First-principles data

Rh₄Sc₄Y₅ (I4/m, No. 87) / DFT (r2SCAN) / unscreened Drude plasma frequency ħω_p: 1.88 eV / smallest principal Drude plasma energy ħω_p: 1.65 eV / lowest plasmon frequency: 12.41 eV / localized surface plasmon resonance quality factor −ε_1/ε_2 at 633 nm: 0.01 / fraction of incident sunlight absorbed by an opaque specimen: 45 % / luminous transmittance T_lum for a 10 nm thin film: 29 %
AuIn₄Pd₂Rh (R3̄m, No. 166) / DFT (r2SCAN) / real part of the dielectric function at 633 nm: -5.8 / absorptive part ε_2 of the complex permittivity for 633 nm light: 12
V(CO3)2 (C2/c) / r2SCAN+U / magnetic moment per atom: 0.1 μB per atom
C₂CdLi₂O₆ (R3̄, No. 148) / r2SCAN+rVV10 shifted to the HSE06 gap / long-wavelength limit of the optical refractive index n_∞: 1.68 / optical dielectric constant: 2.81 / refractive index n (λ = 589 nm): 1.69 / optical anisotropy Δn in the long-wavelength limit: 0.169 / birefringence at 589 nm: 0.179 / Abbe number V_d: 57
Ni₃Te₂ (P2₁/m, No. 11) / DFT (r2SCAN) / G: 37.3 GPa / Young modulus: 96.5 GPa / Poisson's ratio ν: 0.29 / density: 8.27 g/cc / bulk modulus (K): 77.1 GPa / universal anisotropy factor A_U: 0.18
MgPd₂Si (Cmcm, No. 63) / DFT (r2SCAN) / magnesium electric field gradient (V_zz): 0.83 ×10²¹ V/m² / (V_xx − V_yy)/V_zz at the Mg site: 0.34 / Mg NQCC (absolute value): 3.98 MHz / position of the highest-frequency peak in the magnesium NQR spectrum: 1.17 MHz / palladium electric field gradient (V_zz): 3.98 ×10²¹ V/m² / (V_xx − V_yy)/V_zz at the Pd site: 0.16
La₄NiSn₂ (P2₁/m, No. 11) / DFT (r2SCAN) / Fermi-level density of states g(E_F) in the presence of SOC: 0.60 per eV per atom
BaCN₂ (P3₁21, No. 152) / DFT (r2SCAN) / m_h* (ab plane): 4.4 m₀ / hole effective mass along c: 4.6 m₀
K₄LaO₁₂Pu₃ (I4/mmm, No. 139) / DFT (r2SCAN) / m_h* (ab plane): 8.8 m₀ / hole effective mass along c: 1.9 m₀
Hf₂NbZn (P4/mmm, No. 123) / DFT (r2SCAN) / wavelength of the reflectance dip: 520 nm / reflectance at the dip: 45 %
Y3Sc5 (Pmm2) / DFT (r2SCAN) / elastic stiffness constant C11: 90.7 GPa / elastic stiffness constant C12: 21.5 GPa / elastic stiffness constant C13: 37.7 GPa / elastic stiffness constant C22: 89.5 GPa / elastic stiffness constant C23: 23.4 GPa / elastic stiffness constant C33: 92.0 GPa
CsF₆NiTl (Imma, No. 74) / hybrid DFT (HSE06) / calculated E_g^dir: 3.14 eV / calculated E_gap with SO coupling: 3.09 eV